According to rev-vdW-DF2//r²SCAN+rVV10, trichloro(cyclopentadienyl)hafnium adsorbed on a full inhibitor layer of acetylacetone (enol) (bound by Hacac + OH* → C5H7O2* + H2O; 3.3 per nm²), less one molecule per cell, on amorphous HfO2 with 6.7 OH/nm² (surface cell area 1.19 nm²) (remark: not checked against measurements; one patch of a glass that a learned potential made) has a molecular adsorption energy (negative if bound) of -0.44 eV.
At the optB88-vdW//r²SCAN+rVV10 level, the reaction C8H20NSi* + H2O → SiMe2(nBu)(NMe2) + OH* at a full inhibitor layer of butyl(dimethylamino)dimethylsilane (bound by SiMe2(nBu)(NMe2) → SiC8H20N* + ½ H2; 2.0 per nm²) on bare W(110) surface (surface cell area 1.48 nm²) (remark: r2SCAN+rVV10 missed its lab check on layers' densities and losses) shows a reaction energy (from the separated reactants to the adsorbed products) of -1.00 eV, a reaction energy (from the separated reactants to the separated products) of 0.27 eV and a desorption energy of the gaseous product of 1.27 eV.
At the transition-state theory on r²SCAN+rVV10 level, the reaction CH3O3S* + H2O → MeSO3H + OH* at a full inhibitor layer of methanesulfonic acid (bound by MeSO3H → CH3SO3* + ½ H2; 5.7 per nm²) on bare Ru(0001) (1.57 nm² cell, gas at 10 Pa) (remark: this method missed its lab check on layers' densities and losses; the reference surface relaxed to a lower form; the top comes before the co-reactant splits) shows a Arrhenius activation energy of the reaction from the adsorbed state (250 °C) of 2.35 eV, a log10 of the prefactor of the reaction from the adsorbed state in s⁻¹ (250 °C) of 10.8, a log10 of the rate constant of the reaction from the adsorbed state in s⁻¹ (250 °C) of -11.9, a log10 of the reverse rate constant in s⁻¹ (250 °C) of -6.6 and a log10 of the reaction probability per collision (250 °C) of -22.6.
According to transition-state theory on r²SCAN+rVV10, Co(CO)3(NO) adsorbed on a full inhibitor layer of butanethiol (bound by BuSH → C4H9S* + ½ H2; 6.1 per nm²), less one molecule per cell, on bare Cu(111) surface (supercell area 1.48 nm², p_gas = 10 Pa) (remark: not checked against measurements; with estimated vibrations) has a log10 of the equilibrium fractional coverage by the intact molecule, ignoring reactions (250 °C) of -8.9.
At the transition-state theory on optB88-vdW//r²SCAN+rVV10 level, the reaction RuO4 → RuO3* + O* at a full inhibitor layer of acetic acid (bound by AcOH → C2H3O2* + ½ H2; 5.6 per nm²), less one molecule per cell, on bare TiN(100) surface (supercell area 1.78 nm², p_gas = 10 Pa) (remark: not checked against measurements; an unconfirmed saddle; its electronic state is in doubt; the product can fall back, so it assumes a further step that takes 1 s; with estimated vibrations) shows a log10 of the net rate per site in s⁻¹, ignoring competing reactions (150 °C) of -6.6, a log10 of the net rate per site in s⁻¹, ignoring competing reactions (250 °C) of -5.2 and a log10 of the net rate per site in s⁻¹, ignoring competing reactions (350 °C) of -4.2.
According to transition-state theory on HSE06-D3(BJ)//r²SCAN+rVV10, the reaction [C7H17NO2Si]H* + Ru(EtCp)2 → [C7H17NO2Si]Ru(EtCp)* + EtCpH (Ru(EtCp)2 = bis(ethylcyclopentadienyl)ruthenium) at a full inhibitor layer of (3-aminopropyl)triethoxysilane (bound by APTES + H* → SiC7H18NO2* + C2H6O; 1.4 per nm²) on amorphous SiO2 with 4.1 OH/nm² (supercell area 1.45 nm², p_gas = 10 Pa) (remark: not checked against measurements; an unconfirmed saddle; one patch of a glass that a learned potential made; the slab has a lower form; with estimated vibrations) has a Arrhenius activation energy of the reaction from the adsorbed state (250 °C) of 2.80 eV, a log10 of the reverse rate constant in s⁻¹ (250 °C) of 9.8 and a log10 of the reaction probability per collision (250 °C) of -26.6.